DFT results

crystal; symmetry; case; functional; remark; result
diamond cubic Si; -; substitutional Au dopant, μ_i = μ_i(pure element) for every species; r2SCAN with HSE06 band edges; not checked against measurements; "formation energy with Fermi level in mid gap 1.69 eV; most stable charge with Fermi level in mid gap 0.00 e"
trisilylamine adsorbed on bare Ge(100), with buckled dimers (p(2×2)); -; undissociated, 0.78 molecules/nm²; r2SCAN+rVV10; at best metastable, as a reacted form is lower in r2SCAN+rVV10; "net Bader charge on the adsorbate 0.01 e; vacuum level shift on adsorption -0.65 eV"
gaseous GaMe2(nPr)⁺; -; doublet, cation of: dimethyl(propyl)gallium; ωB97X-D3(BJ); -; "Hirshfeld charge on the Ga atom 0.64 e; Hirshfeld charge on each methyl ligand 0.00 e; Hirshfeld charge on the propyl ligand 0.37 e; Hirshfeld spin population on the Ga atom 0.15; Hirshfeld spin population on each methyl ligand 0.06; Hirshfeld spin population on the propyl ligand 0.74"
reduced-density amorphous InGaZnO4 (ρ = 5.24 g cm⁻³); -; "Zn atom (bonded to 5 O; 3.09 Å from the defect) at interstitial H (charge -1; as a hydroxyl; nearest metals Zn at 2.7 Å, In at 2.8 Å, Ga at 2.8 Å, In at 3.0 Å and Zn at 3.1 Å)"; r2SCAN; "such values missed their lab check; a learned potential made the glass; metals trap two of the electrons, and in HSE06 such forms are almost never as stable as charge +1; includes a lasting rearrangement of the glass"; "quadrupole coupling C_Q of ⁶⁷Zn 22.2 MHz; field-gradient asymmetry η 0.27"
gas-phase reaction MoO2Br2 + SiH(OSiH3)3 → MoH(O)(OSi(OSiH3)3)Br2; -; "second reactant: a molecular model of a hydride; surface modeled: silica"; r2SCAN-D4//ωB97X-D3(BJ); not checked against measurements; activation enthalpy at 298 K (from separated reactants, singlet path) 56.5 kJ/mol
electron-induced cleavage of a free SiCl(NH2)2 molecule into neutral SiCl(NH2), the NH2⁺ fragment ion and 2 outgoing electrons; -; -; CCSD(T)//ωB97X-D3(BJ); not checked against measurements; thermochemical threshold energy at 0 K 13.60 eV
Si (Fd-3m) doped with 0.463 at.% substitutional Sb (2.3×10²⁰ cm⁻³); -; periodic charge-neutral doping, pristine r2SCAN lattice constants, SOC not included; TASK on r2SCAN geometries; not checked against measurements; Fermi level above the conduction band edge 0.122 eV
Si–O bond cleavage in SiF3-OSiH3 (a cluster model of SiO2) by aqueous F⁻ in the presence of NH4⁺; -; 3 additional explicit water molecules, 1 M preassociated etchant, associative pathway; ωB97M-V/SMD//B3LYP-D4; this method missed its lab check; "gas-phase electronic part of the Gibbs energy barrier at 25 °C 158.9 kJ/mol; continuum solvation part of the Gibbs energy barrier at 25 °C -125.1 kJ/mol; zero-point part of the Gibbs energy barrier at 25 °C -6.3 kJ/mol; thermal enthalpy part of the Gibbs energy barrier at 25 °C -8.1 kJ/mol; entropic (-TΔS) part of the Gibbs energy barrier at 25 °C 17.0 kJ/mol"
amorphous SiO2 surface with an OH density of 4.1 nm⁻²; -; "Mo(CO)6 adsorbed on a full inhibitor layer of butanoic acid (bound by nPrCOOH + OH* → C4H7O2* + H2O; 3.4 per nm²), in-plane cell area 1.45 nm²"; r2SCAN+rVV10; "one patch of a glass that a learned potential made; the slab has a lower form"; "shortest distance from the molecule's O to an inhibitor's H 2.60 Å; height of the precursor's Mo above the undisturbed layer's top heavy atom -0.3 Å; net Bader charge of the adsorbed molecule -0.02 e"
CC(O)CHCO adsorbed on the Mo (111) facet; -; -; rev-vdW-DF2; -; "shortest bond from adsorbate C to surface Mo 2.12 Å; shortest bond from adsorbate O to surface Mo 2.14 Å; longest C-C bond length within the adsorbate 1.47 Å; longest C-O bond length within the adsorbate 1.39 Å; C-H bond length within the adsorbate 1.10 Å"
thermal ALD of Ni2Si on Ni-terminated δ-Ni2Si(100) (axes b < a < c) from Ni(iPr-dad)2, then Si2Cl6, then H2; -; doses: 10 Pa for 2 s then 100 Pa for 10 s then 100 Pa for 10 s, with 5 s purges, iPr-dad: 1,4-diisopropyl-1,4-diazabutadiene; a mean-field microkinetic model on rev-vdW-DF2 (worse than guessing on published processes); "this model missed its lab check; growth from the precursor alone may be false; the model has no sink for the precursor's carbon, so any that stays limits growth; some by-products' volatility is assumed; no growth of Ni2Si, with solid Si3N4 favoured; that may be false, as this functional puts deposition too far uphill; not yet steady"; "net Ni growth per cycle (100 °C) 0.015 atoms/nm²; net Si growth per cycle (100 °C) 0.0087 atoms/nm²"
SiF2I2* → SiF2I* + I* on Ni/Si-terminated NiSi(111); -; -; rev-vdW-DF2; not checked against measurements; reaction energy (each species adsorbed separately) -1.69 eV
a-InGaZnO (In:Ga:Zn = 4:1:1); -; "O atom (bonded to 2 In and 1 Zn; 3.72 Å from the defect) at an O vacancy holding two H (charge +2; as one H on metal and a hydroxyl; the missing O was bonded to 3 In and 1 Zn; nearest metals Zn at 1.9 Å, In at 2.1 Å, In at 2.2 Å, In at 2.4 Å and In at 3.6 Å)"; r2SCAN; "not checked against measurements; a learned potential made the glass; without the cell's charged background, about 0.2 eV higher per unit of positive charge; with the core hole its sign may differ"; "initial-state O 1s binding-energy shift (relative to its element's mean in the defect-free film) -0.03 eV; initial-state O 1s binding-energy shift (relative to the same atom without the defect) 0.09 eV"
amorphous HfO2 with 6.7 OH per nm²; -; "bis(ethylcyclopentadienyl)ruthenium adsorbed on a full inhibitor layer of acetylacetone (enol) (bound by Hacac + OH* → C5H7O2* + H2O; 3.3 per nm²), 1.19 nm² cell"; HSE06-D3(BJ)//r2SCAN+rVV10; "not checked against measurements; crowded by its periodic images; one patch of a glass that a learned potential made"; molecular adsorption energy (negative if bound) -0.86 eV
Ti2CN; I41/amd; Al migration by the vacancy mechanism, an ordered alloy, on Ti's site, paired with a vacancy of Ti; RPBE on r2SCAN geometries; not checked against measurements; solute-vacancy binding energy (positive if they attract) 0.03 eV
one Rh atom on free-standing monolayer 1H-MoSe2 with a vacancy of one Mo and three of its Se neighbours (cut from the upper face); -; -; RPBE on r2SCAN+rVV10 geometries; the same calculation in r2SCAN+rVV10 missed its lab check; "binding energy (at its deepest site, against the free atom, positive if bound) 5.76 eV; energy relative to the free atom (at the transition state for passing through) -4.76 eV; energy relative to an adatom on the pristine sheet (at its deepest site) -3.65 eV; energy relative to an adatom on the pristine sheet (at the transition state for passing through) -2.65 eV"